Calculated properties

r2SCAN with spin–orbit coupling gives conduction-band electrons in SnGe$_2$F$_8$ (C2/m, No. 12) a S (600 K, doping 1e+18 cm⁻³) of -707 uV/K, a S (600 K, doping 1e+19 cm⁻³) of -509 uV/K, a S (600 K, doping 1e+20 cm⁻³) of -311 uV/K and a S (600 K, doping 1e+21 cm⁻³) of -119 uV/K. r2SCAN with spin–orbit coupling predicts that hole carriers in CaNb$_2$O$_3$(PO$_4$)$_2$ (C2/c, No. 15) (remark: The holes are so heavy that they may hop rather than move in bands, which the calculation assumes) has a S (600 K, doping 1e+18 cm⁻³) of 757 uV/K, a S (600 K, doping 1e+19 cm⁻³) of 558 uV/K, a S (600 K, doping 1e+20 cm⁻³) of 361 uV/K and a S (600 K, doping 1e+21 cm⁻³) of 174 uV/K. HSE06 with spin–orbit coupling predicts that conduction-band electrons in RbAg$_3$S$_2$ (C2/m, No. 12) has a S (600 K, doping 1e+18 cm⁻³) of -421 uV/K, a S (600 K, doping 1e+19 cm⁻³) of -230 uV/K and a S (600 K, doping 1e+20 cm⁻³) of -84 uV/K. r2SCAN with spin–orbit coupling predicts that electrons in VSbO2F6 (P-1) (remark: The electrons are so heavy that they may hop rather than move in bands, which the calculation assumes) has a S (600 K, doping 1e+18 cm⁻³) of -782 uV/K, a S (600 K, doping 1e+19 cm⁻³) of -584 uV/K, a S (600 K, doping 1e+20 cm⁻³) of -385 uV/K and a S (600 K, doping 1e+21 cm⁻³) of -179 uV/K. r2SCAN with spin–orbit coupling predicts that hole carriers in La$_2$Ag$_2$O$_2$TeSe (P4mm, No. 99) has a S (600 K, doping 1e+18 cm⁻³) of 556 uV/K, a S (600 K, doping 1e+19 cm⁻³) of 361 uV/K, a S (600 K, doping 1e+20 cm⁻³) of 191 uV/K and a S (600 K, doping 1e+21 cm⁻³) of 91 uV/K. r2SCAN with spin–orbit coupling predicts that conduction-band electrons in Sr$_6$Se$_5$ (C2/m, No. 12) (remark: The undoped crystal's own electrons and holes change the coefficient by 10 μV/K or more up to 10¹⁹ per cm³ at 600 K and up to 10²⁰ at 900 K, and the second set's often at heavier doping and lower temperature too. Those values hang on the gap, and on giving electrons and holes the same relaxation time. r2SCAN usually makes a gap too narrow. HSE06 gives these bands a gap of 0.71 eV) has a S (600 K, doping 1e+18 cm⁻³) of -347 uV/K, a S (600 K, doping 1e+19 cm⁻³) of -365 uV/K, a S (600 K, doping 1e+20 cm⁻³) of -221 uV/K and a S (600 K, doping 1e+21 cm⁻³) of -62 uV/K. r2SCAN with spin–orbit coupling predicts that conduction-band electrons in YIn$_3$S$_6$ (P2$_1$/m, No. 11) has a S (600 K, doping 1e+18 cm⁻³) of -465 uV/K, a S (600 K, doping 1e+19 cm⁻³) of -280 uV/K, a S (600 K, doping 1e+20 cm⁻³) of -139 uV/K and a S (600 K, doping 1e+21 cm⁻³) of -49 uV/K. r2SCAN with spin–orbit coupling predicts that holes in Tl2PbZrSe4 (C2/c) (remark: The undoped crystal's own electrons and holes change the coefficient by 10 μV/K or more up to 10¹⁸ per cm³ at 900 K, and the second set's often at heavier doping and lower temperature too. Those values hang on the gap, and on giving electrons and holes the same relaxation time. r2SCAN usually makes a gap too narrow. HSE06 gives these bands a gap of 0.82 eV) has a S (600 K, doping 1e+18 cm⁻³) of 439 uV/K, a S (600 K, doping 1e+19 cm⁻³) of 248 uV/K and a S (600 K, doping 1e+20 cm⁻³) of 95 uV/K.